Computed values

formula, space group, theory, formation energy referenced to the R-3c phases of LiTaO3 and NaTaO3 [meV atom⁻¹]
ordered Na0.5Li0.5TaO3, "R32, rhombohedral", GGA-PBEsol, 18.61